Computed values

When orthorhombic MgSrO2 (#62) is calculated with hybrid DFT (HSE06), the calculated band gap is 5.2 eV.
We ran r2SCAN+rVV10 on orthorhombic WNbB2 (#38) and found that its shear modulus is 212 GPa and its Young modulus is 520 GPa.
We ran derived from a search for surface states (r2SCAN+rVV10) on ZnAl2Te4 (I-4) (remark: may differ on a face or cut of like energy) and found that its semilocal Eg(surface)/Eg(bulk) is 72 %.
When Sr4CaCl10 (R-3m) is calculated with hybrid DFT (HSE06), the net magnetization is 0.0 μB per atom.